First-principles data

According to DFT (r2SCAN), SrCoAl4 (Pmma) has an interband ε2 (0.5 eV) of 16, an interband ε2 (0.75 eV) of 14, an interband ε2 (1 eV) of 16, an interband ε2 (1.25 eV) of 21, an interband ε2 (1.5 eV) of 24 and an interband ε2 (2 eV) of 25.

At the DFT (r2SCAN) level, Sc5IrAg4 (P4/mmm) shows an interband ε2 (3 eV) of 7.9 and an interband ε2 (5 eV) of 6.9.

At the DFT (r2SCAN) level, TbNi10Si2 (P4/nmm) shows an interband ε2 (0.5 eV) of 91, an interband ε2 (0.75 eV) of 65, an interband ε2 (1 eV) of 46, an interband ε2 (1.25 eV) of 34, an interband ε2 (1.5 eV) of 28 and an interband ε2 (2 eV) of 23.

According to r²SCAN+rVV10, Ba2PdBi3 (Pmm2) has an interband ε2 (0.5 eV) of 15, an interband ε2 (0.75 eV) of 13, an interband ε2 (1 eV) of 22, an interband ε2 (1.25 eV) of 22, an interband ε2 (1.5 eV) of 20 and an interband ε2 (2 eV) of 16.

At the DFT (r2SCAN) level, Hf5Ru4Al (P4/mmm) shows an interband ε2 (3 eV) of 18 and an interband ε2 (5 eV) of 13.

According to DFT (r2SCAN), YMg4Ga2 (Cmmm) has an interband ε2 (0.5 eV) of 43, an interband ε2 (0.75 eV) of 44, an interband ε2 (1 eV) of 35, an interband ε2 (1.25 eV) of 29, an interband ε2 (1.5 eV) of 27 and an interband ε2 (2 eV) of 26.

According to DFT (r2SCAN), V5Mo2Rh (I4/mmm) has an interband ε2 (3 eV) of 27 and an interband ε2 (5 eV) of 10.

At the r²SCAN+rVV10 level, C20H20AsF6O4S12 (P-1) shows an interband ε2 (3 eV) of 1.9 and an interband ε2 (5 eV) of 1.6.